{"formula": "β-Si3N4(0001) (6.0 NH2/nm², 6.0 NH/nm²)", "case": "surface N atom (bonded to 3 Si, and to Hf of the adsorbate; 1.2 Å below the adsorbate-free surface's top heavy atom) beside the adsorbed product of the step N-H* + N-Hf(NMe2)3* → (N)2Hf(NMe2)2* + HNMe2 (earlier: Hf(NMe2)4 binds at N-H and loses NMe2 as HNMe2), coverage 0.67 per nm²", "xc": "r2SCAN ΔSCF on r2SCAN+rVV10 geometries", "remark": "its lab check passed, but had no case like this; the product may have lower forms", "nitrogen 1s ionisation energy referred to the adsorbate-free surface's vacuum level after calibration against a single measured line [eV]": 400.72, "ΔEB(N 1s) relative to the substrate line [eV]": 0.30, "initial-state term of ΔEB(N 1s) relative to the substrate line [eV]": 0.29, "relaxation contribution to the N 1s chemical shift with respect to the substrate peak [eV]": 0.01}
{"formula": "α-cristobalite SiO2(101) with 4.9 single silanols per nm²", "case": "N atom (in C7H13N2Zr; bonded to 2 C and Zr) of the adsorbed product of the step O-Zr(C5H5)(NMe2)2* + NH3 → O-Zr(C5H5)(NH2)(NMe2)* + HNMe2 (earlier: ZrCp(NMe2)3 binds at O-H and loses NMe2 as HNMe2), coverage 0.61 per nm²", "xc": "r2SCAN ΔSCF on r2SCAN+rVV10 geometries", "remark": "its lab check passed, but had no case like this; the product may have lower forms", "nitrogen 1s ionisation energy referred to the adsorbate-free surface's vacuum level after calibration against a single measured line [eV]": 403.47}